Calculated properties

Q: What does DFT-r2SCAN give for Zn_Hf near the a-HfO₂/a-InGa₃Zn₂O₈ interface (a-HfO₂ side, 1.7 Å from interface 1, site with 6 O nearest neighbors) (remark: one site in one model; a metastable level in HSE06; not converged with the cell's size; the same calculation in HSE06 missed its lab check)?
A: The Fermi level above the amorphous InGa₃Zn₂O₈ VBM at which charge states -1 and -2 have equal formation energy is 0.90 eV.

Q: What does r2SCAN+rVV10 give for Rh(100) slab, initially bare, with Cl surface coverage of 10.5 atoms per square nanometre (periodic surface cell, 1.15 nm² in area) (remark: from a provisional projection; its electronic state is in doubt; r2SCAN+rVV10's magnetism here may be an artefact)?
A: The mean ICOHP of the intact Rh–Rh back bonds before modification, for surface Rh bonded to 2 Cl of the added atoms is -1.33 eV and the bond-averaged ICOHP for intact back bonds from surface Rh with 2 added Cl to neighboring Rh, after modification is -1.17 eV.

Q: What does DFT-PBEsol give for a single Mo atom adsorbed on the Ag(111) surface at a biaxial tensile strain of 3% (remark: the same calculation in r2SCAN+rVV10 missed its lab check on metal adatoms)?
A: The E_ads (vs. isolated atom, negative = bound) is -2.208 eV.

Q: What does r2SCAN+rVV10 give for SiMe4 adsorbed on fluorinated bixbyite In2O3(111), with 3.4 bridging F per nm² (intact molecule, surface coverage 0.56 nm^-2)?
A: The closest nonbonded contact between adsorbate C and surface In is 2.92 Å and the largest Si-C bond length change, adsorbed minus free molecule is 0.011 Å.

Q: What does PBEsol ΔSCF on r2SCAN geometries give for a substitutional Bi impurity at the Al site in rhombohedral perovskite LaAlO₃ (charge +2, atom: Al with 6 O at 1.86 to 1.91 Å, 3.9 Å from the defect) (remark: such values missed their lab check, which had only other elements)?
A: The Al 2p BE shift vs. pristine crystal is 0.23 eV.

Task: estimate the r2SCAN molecular dynamics result for one impact of a neutral 50 eV Ar atom on clean MgO(100) (incident along the normal, aimed at a point 0.1 Å from the highest Mg atom, on a line that passes 0.10 Å from Mg at the top and 0.09 Å from O 2.1 Å below the top, slab at 0 K, depths below the host's highest atom, negative above it) (remark: one trajectory, not a mean).
Answer: Ek(slab) after 28 fs 26.54 eV, Ek(slab) after 69.4 fs 16.49 eV, Ek(slab) after 112.9 fs 19.01 eV, Ek(slab) after 148.3 fs 17.18 eV, Ek(slab) after 165.2 fs 13.21 eV and Ek(slab) after 200.7 fs 12.48 eV

Task: estimate the r2SCAN with semicore states result for a Zn atom (bonded to 4 O at 1.91 to 2.02 Å) in amorphous Ga-Zn-O with Ga:Zn = 1:5 (non-defective cell, melt-quench realization 5) (remark: such values missed their lab check; a learned potential made the glass; the sign means little, as η is near 1).
Answer: ⁶⁷Zn NMR quadrupolar coupling parameter C_Q -21.9 MHz

Q: What does DFT-r2SCAN give for an isolated 5.06 nm thick (110) slab of NiAl [Pm3̄m, cubic] (conduction along [11̄0] at 300 K, 25 atomic planes thick) (remark: not checked against measurements)?
A: The width-normalised ballistic conductance for a chemical potential shift of -0.2 eV is 55.4 G₀/nm, the width-normalised ballistic conductance for a chemical potential shift of -0.1 eV is 56.8 G₀/nm, the width-normalised ballistic conductance for a chemical potential shift of +0.1 eV is 57.6 G₀/nm and the width-normalised ballistic conductance for a chemical potential shift of +0.2 eV is 56.6 G₀/nm.

Q: What does DFT (LDA) give for Al₀.₇₅Sc₀.₂₅N (wurtzite), Mg content 8.33% and Ti content 8.33% of cation sites (zero stress, single Al₂₈Sc₁₂Ti₄Mg₄N₄₈ SQS, homogeneous polarization switching via the nonpolar h-BN-like phase) (remark: the same calculation in r2SCAN+rVV10 missed its lab check; real films switch at far lower fields)?
A: The intrinsic switching field from the maximum slope of the energy path, forward is 5.1 MV/cm and the intrinsic coercive field from the maximum slope of the switching path, backward is 4.0 MV/cm.

Task: estimate the DFT-HSE06 result for Cu replacing one Si atom near the interface of the SiO₂/Si(001) stack after H addition (Si side of interface 1, d = 3.6 Å) (remark: one site in one model).
Answer: total spin magnetisation in charge state 0 0.00 μB

Task: estimate the harmonic transition-state theory on r2SCAN+rVV10//rev-vdW-DF2 result for Mo((CH₃)₃CN)2Cl₂* → Mo((CH₃)₃CN)Cl₂* + (CH₃)₃CN* on Mo(110) with 11.4 Si nm⁻² preadsorbed (slab area 1.75 × 10⁻¹⁴ cm² per cell) (remark: the same calculation in rev-vdW-DF2 missed its lab check on clean surfaces' barriers; the surface itself rearranges; an adsorbed state may be short-lived; the barrier may be too high, as the path starts above the reactants' lowest state; may be too fast, as any rise to the separated fragments isn't counted).
Answer: log10 k_fwd (s⁻¹) at 200 °C 3.1, log10 k_fwd (s⁻¹) at 300 °C 4.8 and log10 k_fwd (s⁻¹) at 400 °C 6.0

Task: estimate the PBEsol on r2SCAN+rVV10 geometries result for TiO₂ (anatase, 16 f.u.) with Ti partially replaced by 1 Sc and 1 P (lowest in energy of the arrangements tried, cell shape and volume relaxed, space group P1, parent anatase cell axes with a ≤ b) (remark: not checked against measurements).
Answer: avg. Ti Born effective charge (BEC, aa component) 6.77 e, average Born effective charge of Ti along the b axis 6.01 e, average dynamical effective charge of titanium in the c direction 5.33 e, avg. Sc Born effective charge (BEC, aa component) 3.16 e, average Born effective charge of Sc along the b axis 4.75 e and average dynamical effective charge of scandium in the c direction 5.06 e

Task: estimate the HSE06 on r2SCAN geometries result for an O atom (bonded to 1 In and 2 Ga; 3.53 Å from the defect) at an O vacancy (charge 0; the missing O was bonded to 1 In and 2 Ga; nearest metals Ga at 1.5 Å, In at 1.8 Å, Ga at 2.3 Å, Ga at 3.2 Å and Ga at 3.4 Å) in amorphous In-Ga-O with In:Ga = 1:5 (remark: such values missed their lab check; a learned potential made the glass).
Answer: electric quadrupole coupling constant C_Q of the O-17 nucleus 5.85 MHz

Q: What does PBEsol on HSE06 geometries give for a substitutional Co impurity at the B site in zinc-blende BN (charge +1, spin 1/2, about Cs symmetry, nucleus: Co with 4 N at 1.74 to 1.75 Å, part of the defect and with the most spin)?
A: The site spin magnetisation (Voronoi-cell integration) is 0.641 electrons.

Task: estimate the rev-vdW-DF2 result for the band of the O-H stretch of weakly hydrogen-bonded OH bonded to Ga (one mode per cell) at the reacting site after the step O-H* + MoO2Cl2 → O-MoO2Cl* + HCl on OH/H-terminated GaAs(110) (one OH on each surface Ga, one H on each surface As) (computational cell 1.4 nm² in area) (remark: the product may have lower forms).
Answer: harmonic normal-mode frequency 3579 cm^-1

Q: What does HISS give for a substitutional Ge impurity at the P site in cubic GaP (total spin moment of 1 μB in the 0 charge state and 0 μB in the -1 charge state)?
A: The mass-weighted structural difference ΔQ = (Σ mi ΔR_i²)^½ between charge states 0 and -1 is 1.91 amu^½ Å and the peak atomic displacement for the 0/-1 charge-state pair is 0.12 Å.

Task: estimate the HSE06 on r2SCAN geometries result for a Ga atom (bonded to 4 O; 2.55 Å from the defect) at an O vacancy (charge +2; the missing O was bonded to 2 Ga and 2 Zn; nearest metals Ga at 2.1 Å, Zn at 2.2 Å, Zn at 2.5 Å, Ga at 2.6 Å and Ga at 3.4 Å) in amorphous 1:2:1 indium-gallium-zinc oxide (remark: such values missed their lab check; a learned potential made the glass).
Answer: nuclear quadrupole coupling constant C_Q of ⁷¹Ga -16.5 MHz

Task: estimate the r2SCAN with semicore states result for an O atom (bonded to 3 Ga at 1.86 to 1.90 Å) in amorphous In-Ga-Zn oxide (In:Ga:Zn = 1:4:1) (defect-free, quenched sample 8) (remark: such values missed their lab check; a learned potential made the glass).
Answer: electric quadrupole coupling constant C_Q of the O-17 nucleus 4.83 MHz

Task: estimate the DFT-r2SCAN result for a substitutional Fe impurity at the Si site in Si₂N₂O [Cmc2₁, orthorhombic] (total spin moment of 4 μB in the 0 charge state and 5 μB in the -1 charge state) (remark: this method missed its lab check).
Answer: (0/−) charge transition level above the VBM 1.05 eV and (0/−) charge transition level below the CBM 4.58 eV

Q: What does RPBE on r2SCAN geometries give for one impact of a neutral 25 eV Ar atom on α-cristobalite SiO2(101) with 4.9 Si-H per nm² (incident along the normal, aimed at a point 0.1 Å from the highest Si atom, on a line that passes 0.68 Å from H 1.3 Å above the top and 0.10 Å from Si at the top, slab at 0 K, at the moment of the greatest force on the projectile) (remark: not checked against measurements; one trajectory, not a mean)?
A: The potential energy V (zero for the slab at rest with the projectile far away) is 14.20 eV.

Task: estimate the PW6B95-D3(BJ)//ωB97X-D3(BJ) result for the gas-phase conversion of MoClF₃ to MoF₄ via protonolysis by HF with release of HCl (remark: the same calculation in ωB97M-V missed its lab check on transition metals' reaction enthalpies).
Answer: enthalpy of reaction at 298 K 17.4 kJ mol⁻¹

Task: estimate the rev-vdW-DF2 result for an ordered monolayer of the sulfonic acid C10H5F17O3S (R-SO3H → RSO3* + H*, R = 1H,1H,2H,2H-perfluorodecyl, H* on a surface anion) on clean rutile SnO₂(110) (molecular coverage 1.86 nm⁻², 2 per periodic cell) (remark: not checked against measurements; sensitive to the slab's thickness).
Answer: reaction energy per molecule relative to the uncoated surface and gas-phase molecules (negative = favorable) -3.60 eV and area-normalized reaction energy with respect to the uncoated substrate and the vapor (negative values favorable) -6.7 eV/nm²

Q: What does DFT-r2SCAN give for an O atom (bonded to 2 In and 1 Ga; 3.50 Å from the defect) at an O vacancy holding one H (charge -1; as H on metal; the missing O was bonded to 1 In and 2 Ga; nearest metals Ga at 1.7 Å, In at 1.8 Å, Ga at 2.1 Å, Ga at 3.0 Å and Ga at 3.5 Å) in amorphous 2:3:1 indium-gallium-zinc oxide (remark: such values missed their lab check; a learned potential made the glass; the structure isn't a minimum in HSE06; metals trap two of the electrons, and in HSE06 such forms are almost never as stable as charge +1; includes a lasting rearrangement of the glass)?
A: The electric quadrupole coupling constant C_Q of the O-17 nucleus is 4.04 MHz and the asymmetry ηQ of the quadrupole coupling tensor is 0.24.

Q: What does r2SCAN on HSE06 geometries give for a substitutional Ca impurity at the Al site complexed with a substitutional Zn impurity at the Al site in corundum (Al₂O₃) (charge -1, spin 1/2, about C1 symmetry, nucleus: O with 4 Al at 1.85 to 1.98 Å, 2.58 Å from the atom with the most spin) (remark: in a test radical the isotropic part was over 25% off the all-electron value)?
A: The a_iso(¹⁷O) is -6.02 MHz and the ¹⁷O dipolar hyperfine coupling T (A∥ = a_iso + 2T) is -6.44 MHz.